Calculated properties

WAg (Cmme), (110) surface, 10.3 Å film | OFR2 (remark: doubtful: it includes the strain energy of another functional's geometry) | surface energy 2.01 J/m²